Computed values

Within HSE06 ΔSCF, an O atom (bonded to 2 Si at 1.62 to 1.67 Å with an angle of 119°; 1.4 Å from the defect's centre; 1.3 Å into the Si from the interface) at a regular Si-Si bond with added H and NH2 (charge 0; 0.4 Å into the Si from the interface) in a stack of structural model 2 of SiO₂ on (001)-oriented Si (remark: atoms' shifts narrowly missed their lab check; one small model of the interface; includes this model's interface dipole) is found to have an O 1s binding energy shift relative to the average inside the defect-free amorphous SiO₂ of -1.65 eV.

Within DFT-HSE06, Al replacing Zr (Al_Zr) in ordered Hf₀.₅Zr₀.₅O₂ in #4 (alloy with ordered site occupancies) is found to have a shortest Al–O separation, defect charge +1 of 1.83 Å, an Al dopant offset from the lattice site at q = +1 of 0.46 Å, a shortest Al–O separation, defect charge -1 of 1.90 Å and an Al dopant offset from the lattice site at q = -1 of 0.26 Å.

Within DFT-r2SCAN, the substitutional-interstitial Ni-O pair (Ni on the Cu site) in Cu in #225 (108-site supercell, pair separation 1.87 Å, 4 common host neighbors, O coordinated by 5 Cu) is found to have a d_min(O-Cu) of 1.97 Å.

Within r2SCAN + Boltzmann transport with a constant mean free path, Heusler ScNi₂Ga (r2SCAN-relaxed structure) (remark: not checked against measurements) is found to have an orbital contribution to the transverse MR ratio (3-axis avg., B·λ = 100 T·nm) of 0.80 %, an orbital contribution to the transverse MR ratio (3-axis avg., B·λ = 1000 T·nm) of 25 %, a longitudinal orbital magnetoresistance Δρ/ρ at Bℓ = 100 T nm, averaged over three axes of 0.26 % and a longitudinal orbital magnetoresistance Δρ/ρ at Bℓ = 1000 T nm, averaged over three axes of 7.0 %.

Within transition-state theory with Eckart tunneling on PBE0-D3(BJ)//ωB97X-D3(BJ), the gas-phase reaction HN(CH3)2 + cyclo[OSiH2OSiH2OSiH2OSiH2] → CH3N(CH3)SiH2OSiH2OSiH2OSiH2OH (second reactant: a molecular model of a siloxane ring of four Si; surface modeled: silica) (remark: not checked against measurements) is found to have a common logarithm of the high-pressure limiting rate coefficient in cm³ molecule⁻¹ s⁻¹ at 100 °C of -27.2, a common logarithm of the high-pressure limiting rate coefficient in cm³ molecule⁻¹ s⁻¹ at 200 °C of -24.6, a common logarithm of the high-pressure limiting rate coefficient in cm³ molecule⁻¹ s⁻¹ at 300 °C of -22.9 and a common logarithm of the high-pressure limiting rate coefficient in cm³ molecule⁻¹ s⁻¹ at 400 °C of -21.7.

Within ωB97X-D3(BJ), gaseous TiCl4(NH3)⁻ (doublet, anion of: amminetetrachlorotitanium) is found to have a maximum Hirshfeld spin population on a single Cl atom of 0.03 and a Hirshfeld spin population ρs(NH₃) of 0.01.

the second transition state for Si-N bond cleavage in the silicon nitride cluster model Si(OH)₃-NHSiH₃ by H₃PO₄ in water (3 further explicit waters, etchant at 1 mol/L, associative path; at this point: Si-N breaks) was studied in B3LYP-D4/C-PCM, where its distance between the central Si and the leaving N equals 2.559 Å and its imaginary frequency magnitude equals 125 cm^-1.

In the lab, CoAl (Pm-3m) shows a = 2.86 Å (CsCl type). Within DFT-r2SCAN, intermetallic CoAl in #221 is found to have a cell length a of 2.820 Å.

Mg on W's site in free-standing monolayer 2H-WSe2 was studied in r2SCAN+rVV10 (remark: such values missed their lab check), where its (+1/0) donor level above the valence band equals -0.02 eV, its (+1/0) donor level below the conduction band equals 1.72 eV, its absolute (+1/0) transition level (vacuum level = 0) equals -5.36 eV, its (0/-1) acceptor level above the valence band equals 0.78 eV, its (0/-1) acceptor level below the conduction band equals 0.92 eV and its absolute (0/-1) transition level (vacuum level = 0) equals -4.56 eV.

A Ga atom (neighbours O at 1.92, 1.97, 1.97, 2.00, 2.01 and 2.12 Å; nearest metal Ga at 2.89 Å; 3.63 Å from the defect) at interstitial H (charge +1; as a hydroxyl; nearest metals Ga at 2.4 Å, Ga at 2.5 Å, Ga at 2.8 Å, Ga at 3.3 Å and Ga at 3.3 Å) in amorphous Ga2O3 was studied in DFT-r2SCAN (remark: such values missed their lab check; a learned potential made the glass; includes a lasting rearrangement of the glass), where its ⁷¹Ga quadrupolar coupling constant C_Q equals -11.0 MHz and its ηQ equals 0.55.

Within r2SCAN+rVV10//rev-vdW-DF2, the reaction CH3NH2* → CH3* + NH2* on Ru(10-15) (remark: not checked against measurements) is found to have a reaction energy for separately adsorbed reactants and products of -1.05 eV.

CoCp2 adsorbed on hydroxylated wurtzite ZnO(10-10), with 3.0 terminal OH, 3.0 bridging OH and 3.0 H2O per nm² (coverage 0.75 per nm², intact) was studied in r2SCAN+rVV10 (remark: the gap nearly closes, so it's sensitive to the cell and method), where its shortest non-bonded adsorbate H to surface Zn distance equals 2.78 Å, its largest Δr(Co–C) upon adsorption equals -0.071 Å and its largest adsorption-induced change in C-C bond length equals 0.020 Å.

LuAu3 in Pmmn (r2SCAN structure, axes a < c < b) was studied in PBEsol + Boltzmann transport with a constant relaxation time (remark: the same calculation in r2SCAN missed its lab check on Hall coefficients for a constant mean free path; the mean Hall coefficient's sign depends on the scattering that is assumed), where its weak-field ordinary Hall coefficient at 295 K with the magnetic field along the a axis equals -2.99 ×10⁻¹⁰ m³/C, its low-field ordinary Hall constant at 295 K for a field applied along the b direction (positive if hole-like) equals -2.73 ×10⁻¹⁰ m³/C, its weak-field ordinary Hall constant at 295 K for a c-axis field (positive if hole-like) equals -0.098 ×10⁻¹⁰ m³/C and its ordinary RH at 295 K (low-field limit, directional average, negative if electron-like) equals -1.94 ×10⁻¹⁰ m³/C.

the gas-phase dissociative ionization e⁻ + CHFClBr → CFClBr + H⁺ + 2 e⁻ was studied in B2GP-PLYP-D3(BJ)//ωB97X-D3(BJ) (remark: this method's mean absolute error is over its lab check's limit), where its reaction threshold energy from thermochemistry at 0 K equals 17.60 eV.

Os replacing In (Os_In) in bixbyite In₂O₃ (global-minimum configuration found for each charge state) was studied in DD-r2SCAN (remark: not checked against measurements), where its trace of the relaxation volume tensor for q = +3, EF at the VBM equals 0.3 Å3 and its V_rel (q = +3, EF = CBM) equals 17.4 Å3.

the gas-phase fragmentation of FeH(CO)₂⁺ to H⁺ and neutral Fe(CO)₂ was studied in ωB97M-V//ωB97X-D3(BJ) (remark: not checked against measurements; the double hybrid and the other functionals disagree; a ground state's spin is unsure; a structure keeps a stray imaginary mode), where its dissociation energy at 0 K equals 8.61 eV.

The band of the symmetric C-H stretch of CH3 bonded to Si (the lower in wavenumber of 2 such; one mode per cell) at the reacting site after the step O-H* + SiMe2(NMe2)2 → O-SiMe2(NMe2)* + HNMe2 on hydroxylated m-HfO₂(-111) with 2.3 terminal and 2.3 bridging OH groups per nm² (computational cell 1.3 nm² in area) was studied in r2SCAN+rVV10 (remark: such values missed their lab check in r2SCAN+rVV10; the product may have lower forms), where its harmonic wavenumber equals 2969 cm^-1, its Morse estimate of the anharmonic vibrational wave number equals 2841 cm^-1 and its harmonic frequency with H replaced by D equals 2139 cm^-1.

Within DFT-r2SCAN, an O atom (bonded to 3 In and 1 Ga; 2.89 Å from the defect) at an O vacancy holding one H (charge -1; as H on metal; the missing O was bonded to 2 In, 1 Ga and 1 Zn; nearest metals Ga at 1.8 Å, Zn at 1.9 Å, In at 2.3 Å, In at 3.5 Å and In at 3.6 Å) in amorphous InGaZnO4 (cooled at 270 K/ps) (remark: such values missed their lab check; a learned potential made the glass; metals trap two of the electrons, and in HSE06 such forms are almost never as stable as charge +1; includes a lasting rearrangement of the glass) is found to have a C_Q(¹⁷O) of 1.79 MHz and a ηQ of 0.50.

Within r2SCAN+rVV10//rev-vdW-DF2, BHCl2 adsorbed on Co(0001) (remark: the same calculation in rev-vdW-DF2 missed its lab check on binding energies) is found to have an adsorption free energy in the harmonic approximation at 200 °C and 10 Pa of -0.64 eV, an adsorption free energy in the harmonic approximation at 300 °C and 10 Pa of -0.38 eV and an adsorption free energy in the harmonic approximation at 400 °C and 10 Pa of -0.13 eV.

solid Sn(C6H11)3Cl (C6H11 has SMILES [CH-]1CCCCC1) (4 formula units per primitive cell of the P21/c molecular crystal) was studied in rev-vdW-DF2 (remark: this method missed its lab check on differences between like compounds; the crystal's structure is less sure, from a coarse mesh; this functional's sublimation energies depend on the pseudopotentials), where its E_sub (no ZPE or thermal corrections) equals 144.6 kJ/mol, its subl. enthalpy (298 K, ΔE_static − 2RT approximation) equals 139.6 kJ/mol, its crystal dissociation energy into unrelaxed monomers equals 162.5 kJ/mol and its single-molecule energy change on optimisation in vacuo from the solid-state geometry equals -17.9 kJ/mol.

ScPtGe in Pnma (r2SCAN structure, axes b < a < c) was studied in r2SCAN with spin–orbit coupling, where its average Fermi velocity equals 5.18 ×10⁵ m/s.

As replacing Si at the Σ11 (113)[1-10] STGB in fluorite-structure CoSi₂ (1 solute atom per 0.94 nm²) was studied in DFT-r2SCAN (remark: not checked against measurements; the host has moments that may be an artifact; the fracture surfaces are metastable), where its Rice-Wang ΔW_sep per solute, most favorable free-surface site on either side of the fracture (< 0 embrittling) equals -1.56 eV, its Δ(2γ_int), solute at its most stable site on either fracture surface equals -0.27 J/m2 and its free surface segregation energy E_seg (bulk CoSi₂ substitutional reference, solute in its lowest-energy site on either fracture surface, exothermic negative) equals -1.70 eV.

Within ωB97X-D3(BJ), gaseous TaF5(OH2)⁻ (doublet, anion of: aquapentafluorotantalum) is found to have a smallest tantalum–fluorine internuclear separation (central atom to ligand) of 1.923 Å, a maximum centre-to-ligand Ta–F distance of 2.039 Å, a Ta–O interatomic distance of 2.377 Å, a smallest F–Ta–F bond angle of 85 degrees, a largest F–Ta–F bond angle of 173 degrees and a narrowest F–Ta–O angle of 70 degrees.

gaseous GeH3 was studied in ωB97M-V//ωB97X-D3(BJ), where its lowest-energy spin multiplicity equals 2.

Within harmonic transition-state theory on optB88-vdW//rev-vdW-DF2, the elementary step SiHCl₃* + * → SiHCl₂* + Cl* on Mo₃Si(110) with Si termination (remark: the same calculation in rev-vdW-DF2 missed its lab check on barriers; DFT didn't follow the whole path) is found to have a log10 of the forward rate constant in s⁻¹ at 200 °C of 11.8, a log10 of the forward rate constant in s⁻¹ at 300 °C of 11.8, a log10 of the forward rate constant in s⁻¹ at 400 °C of 11.9, a log10 of the reverse rate coefficient in s⁻¹ per surface site at 300 °C, for unit coverages of the reacting species of 4.6 and a log10 of the reactive sticking coefficient at 300 °C of -0.1.

the aqueous complexation of [Hf(OH)₂(H₂O)₆]²⁺ by HF yielding [HfF(OH)(H₂O)₅]²⁺ + 2 H₂O was studied in DLPNO-CCSD(T)/CBS//B3LYP-D4 plus ωB97M-V/SMD solvation with no outer waters (remark: not checked against measurements, and ωB97M-V/SMD's mean absolute error on binding constants is 8.1 log units), where its decadic logarithm of Keq at 25 °C equals 13.0.

Within ωB97M-V//ωB97X-D3(BJ), the gas-phase reaction WCl5 + Si(OCH3)(OSiH3)3 → W(OSi(OSiH3)3)Cl4 + CH3Cl (second reactant: a molecular model of a methoxy group; surface modeled: silica) (remark: not checked against measurements; strong spin-orbit coupling is left out) is found to have a transition-state enthalpy at 298 K (relative to the separated reactants, doublet path, step 1 of 2) of 101.9 kJ/mol.

Within optB88-vdW//rev-vdW-DF2, the reaction Rh(acac)(cod)(g) + 3/4 CH3OH(g) → Rh(s) + CH2CO(g) + 5 C2H4(g) + 7/4 CO(g) (acac: acetylacetonate, cod: 1,5-cyclooctadiene) (remark: this method missed its lab check, putting depositions too far uphill) is found to have an electronic energy of reaction of 5.77 eV, a ΔG at 200 °C with each gas at 1 bar of 0.22 eV, a ΔG at 300 °C with each gas at 1 bar of -0.81 eV and a ΔG at 400 °C with each gas at 1 bar of -1.83 eV.

the transition state of hydrogen in-diffusion at the (110) surface of niobium (1.6 hydrogen atoms nm⁻², on the path linking the energetically preferred surface and subsurface (to 2.15 Å depth) positions) was studied in rev-vdW-DF2, where its frequency ν of the softer of the two H vibrations perpendicular to the diffusion path, host held fixed equals 1230 cm^-1 and its higher frequency of the two H modes orthogonal to the reaction coordinate in a rigid host equals 1815 cm^-1.

Within transition-state theory on rev-vdW-DF2//r2SCAN+rVV10 (no better than guessing on published processes), the initial uptake of bis(ethylcyclopentadienyl)ruthenium after the inhibitor butanethiol (100 Pa; a layer with a one-molecule gap in each cell wherever it stays) on pristine Cu(111) against a methylated amorphous SiO₂ model of SiOCH bearing 2.8 Si-CH₃ and 1.4 OH groups per nm² (precursor pressure of 10 Pa) (remark: this method missed its lab check on sticking probabilities; first steps on ideal surfaces, not a film's selectivity; one patch of a glass that a learned potential made; the slab may have a lower form; this approach missed its lab check on selectivity; uptake on Cu(111) may be too high; uptake on SiOCH may be too high) is found to have a log10(R_Cu(111)/R_SiOCH) for uptake at 250 °C of -4.4.

wurtzite ZnO with 66.7% Mg on the cation sublattice (single-domain (0001) epitaxial film, +2% biaxial strain, alloy modeled by one Mg₃₂Zn₁₆O₄₈ SQS) was studied in r2SCAN+rVV10 (remark: not checked against measurements), where its elastic tensor component C11 equals 199 GPa, its elastic tensor component C12 equals 111 GPa, its elastic tensor component C13 equals 108 GPa, its elastic tensor component C33 equals 95 GPa and its elastic tensor component C44 equals 61 GPa.

Within RPBE on rescaled r2SCAN geometries, intermetallic NiAl in #221 (remark: not checked against measurements) is found to have a bulk ballistic conductance per unit area along [10-1] at 300 K of 0.997 ×10¹⁵ S/m².